LaPtGaH2 [P6_3/mmc]; r2SCAN; formation energy from the elements: -0.82 eV per atom
NaLuTe2 [R-3m]; HSE06; formation energy from the elements: -1.47 eV per atom
NiHfF6 [Fm-3m]; HSE06; formation energy from the elements: -3.42 eV per atom
Ti2PtSi2 [C2/m]; r2SCAN; formation energy from the elements: -0.87 eV per atom